Calculated properties

Calculations on Si_{Al} in Ga₇AlAs₈ (space group F-43m) (an ordered alloy) with DFT (r2SCAN) yield a Bader charge of the Si atom (defect charge +1) of 1.18 e.
Calculations on Siᵢ in Al₈SbAs₇ (space group F-43m) (an ordered alloy) with DFT (r2SCAN) yield a Bader charge of the Si atom (defect charge +2) of 0.04 e, a Bader charge of the Si atom (defect charge +1) of -0.38 e and a Bader charge of the Si atom (defect charge 0) of 0.00 e.